Simulation summary

r2SCAN on r2SCAN+rVV10 geometries gives a surface Zr atom (bonded to 6 O, and to F of the adsorbate; 1.6 Å below the adsorbate-free surface's top heavy atom) beside intact adsorbed octafluorocyclobutane on monoclinic ZrO<sub>2</sub>(-111) hydroxylated to 4.5 bridged OH groups/nm² (adsorbed at a surface density of 0.75 × 10¹⁴ per cm²) a Zr Bader charge (ground state) of 2.62 e and a q<sub>Bader</sub>(Zr) with the core hole (hole charge included) of 2.68 e.